First-principles data

| Compound | Symmetry | System | Theory | Net magnetic moment [μB per atom] |
|---|---|---|---|---|
| Co₂Fe₃Mn₂ | Cm | - | r²SCAN | 2.7 |
| Br₆CrCu₂ | R3 | - | rev-vdW-DF2+SOC | 0.2 |
| CaMn₂P₂ | I4/mmm | (001)-plane biaxial strain: -1% | GGA-PBEsol | 0.4 |
| BiCl₆CoRb | P312 | ferromagnetically ordered | LDA | 0.3 |
| Ag₂Al₄CoPt | P4mm | - | LDA | 0.0 |
| CrNi₃Pt₄ | I4/mmm | under uniaxial strain of -3.6% in the [001] direction | r²SCAN | 0.8 |
| Co₄NbPt | F4̄3m | (001)-plane biaxial strain: +1.5% | LDA | 0.6 |
| NdRu2CP | Cmcm | - | r²SCAN | 0.6 |